Calculated properties

Experimentally, Ge (Fd-3m) has a vacancy formation energy of 192.9 kJ/mol. Calculations on a neutral Ge vacancy in diamond-cubic germanium in Fd-3m (32-atom supercell, referenced to the pure elements) with PET-MAD-S 1.6 (machine-learned potential) yield a formation energy of 2.52 eV. With DFT (LDA), we obtain for a neutral I vacancy in Ba2OI2 in Ibam (30-atom cell, from the pure elements) a formation energy of 4.01 eV. With DFT-PBEsol, we obtain for neutral interstitial La in La5 Sb3 in P63/mcm (32-atom simulation cell, La-rich chemical potentials) a formation energy of 1.07 eV. With SevenNet-0 (machine-learned potential), we obtain for a neutral Ge-site vacancy (site 3 of 3) in Ge3 Si13 in Cm (32-atom simulation cell, Si-rich chemical potentials) a formation energy of 2.07 eV. With PBE+D3(BJ), we obtain for neutral Li in an interstitial position in Al7 Te10 in R32 (34-atom simulation cell, Te-rich chemical potentials) (remark: doubtful: it includes the strain energy of another functional's geometry) a formation energy of -0.74 eV. With vdW-DF, we obtain for a neutral Mo vacancy in WMoSSe3 in P3m1 (24-atom cell, from the pure elements) (remark: doubtful: it includes the strain energy of another functional's geometry) a formation energy of 4.84 eV. With DFT (LDA), we obtain for a neutral Na-site vacancy in Bi1 Na1 in P4/mmm (32-atom simulation cell, Bi-rich chemical potentials) (remark: doubtful: it includes the strain energy of another functional's geometry) a formation energy of 0.61 eV. Calculations on a neutral O-site vacancy (site 2 of 2) in Al1 Ga1 O6 Sc2 in R3 (40-atom supercell, referenced to the pure elements) with MACE-MPA-0 (machine-learned potential) yield a formation energy of 5.84 eV.